Calculated properties

amorphous oxide with a metal composition of In:Ga:Zn = 3:1:1, In atom (neighbours O at 2.10, 2.11, 2.14 and 2.20 Å; H at 1.83 Å; nearest metal In at 3.18 Å; 1.83 Å from the defect) at an O vacancy holding one H (charge +1; as H on metal; the missing O was bonded to 3 In and 1 Zn; nearest metals In at 2.1 Å, In at 2.2 Å, Zn at 2.2 Å, In at 2.4 Å and Ga at 2.9 Å) by HSE06 ΔSCF on r2SCAN geometries (remark: not checked against measurements; a learned potential made the glass; without the cell's charged background, about 0.2 eV higher per unit of positive charge) -> In 3d chemical shift in binding energy, referenced to the average of all In sites in the defect-free film 0.16 eV